We ran DD-PBE0 on HSE06 geometries on a C-vacancy complex in diamond-cubic Ge (Fd-3m, cubic) (at the measured lattice, charge -1, spin 1/2, about Cs symmetry, nucleus: Ge with 4 Ge at 2.45 Å, 6.42 Å from the atom with the most spin, mean of 2 alike) (remark: sensitive to the k-mesh; the isotropic part lacks core polarization) and found that its isotropic ⁷³Ge hyperfine constant is -1.39 MHz and its uniaxial part (A∥ − A<sub>iso</sub>)/2 of the Ge-73 hyperfine tensor is -0.71 MHz.